Calculated properties

HSE06 gives a nearest-neighbor Ca_Y–N_O pair in cubic Y₂O₃ [Ia-3, #206] (+1 charge state, spin-1/2, at the Y site with 6 O neighbors at an average distance of 2.28 Å, near-C1 symmetry) an integrated spin density summed over all Ca sites of 0.02 electrons, an integrated spin density summed over all N sites of 0.71 electrons, an integrated spin density summed over all O sites of 0.25 electrons and an integrated spin density summed over all Y sites of 0.02 electrons. HSE06 gives a nearest-neighbor Ca_Ga–V_Ga pair in β-Ga₂O₃ [C2/m, #12] (S = 1/2 center of charge -1 and roughly C1 symmetry, on one Ga site coordinated by 4 O at 1.84 Å on average and another by 6 O at 2.00 Å on average) an integrated spin density summed over all Ca sites of 0.00 electrons, an integrated spin density summed over all Ga sites of 0.00 electrons and an integrated spin density summed over all O sites of 1.00 electrons.